Simulation summary

With HSE, we obtain for the As1 Mn1 Se1 (001) surface [P21/c, #14] (thickness t = 5.3 Å) a calculated band gap of 0.00 eV.
Calculations on Ag1 La2 Mg4 Pt1 [Amm2, #38] with HSEsol yield a calculated band gap of 0.00 eV.